compound, space group, system, method, remark, energy of substitution [eV]
PbClBr, Pnma, "substitutional In on the Pb site (InPb), 1 in 8", DFT-LDA, doubtful: it includes the strain energy of another functional's geometry, 1.5
Be₂Si₂P₃As, C2, "substitutional Sn on the Si site (SnSi), 1 in 16", HSE06 hybrid DFT, -, 0.8
Sc2SbSe, Pnma, "Mo substituting for Sb, 1 in 8", DFT (PBEsol), -, 4.5
gamma-titanium monoaluminide, P4/mmm, "substitutional Co on the Al site (CoAl), 1 in 16", optPBE-vdW, -, 0.5
WMo₂S₃Se₃, P3m1, "substitutional Ta on the Mo site (TaMo) (next to 3 S and 3 Se), 1 in 8", PET-OMat-S+D3(BJ) (machine-learned potential), -, -0.5
Pd₃NiGe₄, Pm, "substitutional As on the Ge site (AsGe) (next to 2 Ge, 2 Ni and 4 Pd), 1 in 16", r2SCAN meta-GGA, -, 0.2
InSbTe₂, P4/mmm, "substitutional Si on the Sb site (SiSb), 1 in 8", DFT (PBEsol), doubtful, 0.7
NaPt₃O₄, Pm3̄n, "substitutional Sn on the Pt site (SnPt), 1 in 12", DFT (PBEsol), -, -1.9
orthorhombic barium silicide, -, "substitutional Au on the Si site (AuSi) (site 1 of 3), 1 in 32", HSE06 hybrid DFT, -, 0.9
Ti₂Pd₂InSb, Fdd2, "substitutional Sn on the In site (SnIn), 1 in 4", optB88-vdW, doubtful: it includes the strain energy of another functional's geometry, -0.2
K2CuNiF6, I4/mmm, "Ba substituting for K, 1 in 6", r2SCAN meta-GGA, "doubtful: the cells may be in different spin or electronic states, so their differences needn't come from the stated change", -2.6
chalcopyrite AISe, -, "substitutional Co on the In site (CoIn), 1 in 8", SevenNet-l3i5 (machine-learned potential), -, 1.8
Ga5P2As2Sb, C2, "Si substituting for Ga (next to 2 As and 2 P), 1 in 15", rMS-RPBEl, doubtful: it includes the strain energy of another functional's geometry, 1.5
layered hexagonal MgMoN₂, -, "substitutional Bi on the Mg site (BiMg), 1 in 8", rVV10, doubtful: it includes the strain energy of another functional's geometry, 8.0
Sc₂AsSb, P6₃/mmc, "substitutional Te on the Sb site (TeSb), 1 in 8", PET-OMat-S (machine-learned potential), -, -0.9
Pb₈S₃Se₃Te₂, Pm, "substitutional In on the Pb site (InPb) (site 1 of 8), 1 in 16", PET-OMAD-S (machine-learned potential), -, 0.3
Mg2C3, C2/m, "P substituting for C (5-fold site), 1 in 24", DFT (PBEsol), doubtful: the cell isn't fully relaxed, 0.9
Sr2AuAl7, P4mm, "Ni substituting for Al (site 1 of 5), 1 in 28", SevenNet-l3i5 (machine-learned potential), -, -0.1
CaMgAl, P6̄2m, "substitutional In on the Al site (InAl) (next to 6 Ca and 3 Mg), 1 in 9", DFT (PBEsol), -, -0.6
c-elemental silicon, -, "substitutional Ir dopant (IrSi), 1 in 54", DFT-LDA, doubtful, 0.3
Sr2MgIn3Al4, P-4m2, "Ga substituting for Al (site 1 of 3), 1 in 16", r2SCAN meta-GGA, -, -0.2
CaRhAl5, P4/mmm, "Pb substituting for Al (12-fold site), 1 in 20", r2SCAN+SOC, doubtful: it includes the strain energy of another functional's geometry, 0.0
L12 FePd₃, -, "substitutional Bi on the Fe site (BiFe), 1 in 8", r2SCAN meta-GGA, doubtful, -0.1
Nb₃WSi₂C₆, P3m1, "substitutional Ga on the Si site (GaSi) (site 1 of 2), 1 in 6", r2SCAN meta-GGA, -, 0.4
Rb2SrCaAs2, P-4m2, "Si substituting for As, 1 in 8", r2SCAN meta-GGA, -, 3.0
PdNi₄In, F4̄3m, "substitutional Ga on the In site (GaIn), 1 in 4", DFT (PBEsol), -, 0.1
ZrPd2Cu, Pmmn, "Hf substituting for Zr, 1 in 8", r2SCAN+SOC, doubtful: it includes the strain energy of another functional's geometry, -0.1
Sc₄Pt₃Ag, R3̄m, "substitutional Ti on the Sc site (TiSc) (8-fold site), 1 in 16", r2SCAN+SOC, doubtful: it includes the strain energy of another functional's geometry, 0.9
TiPt6Ga, P4/mmm, "Au substituting for Pt (next to 2 Ga, 8 Pt and 2 Ti), 1 in 24", r2SCAN+SOC, doubtful: it includes the strain energy of another functional's geometry, 0.6
Hf₄TaSe₁₀, P1̄, "substitutional La on the Hf site (LaHf) (site 1 of 2), 1 in 8", r2SCAN+SOC, doubtful: it includes the strain energy of another functional's geometry, -0.4
B₆P₅As, Cm, "substitutional S on the P site (SP) (site 2 of 5), 1 in 10", HSE06 hybrid DFT, doubtful: it includes the strain energy of another functional's geometry, 2.1
Cr2Ta2C3, P-1, "W substituting for Ta, 1 in 10", PET-OMAD-S (machine-learned potential), -, 1.5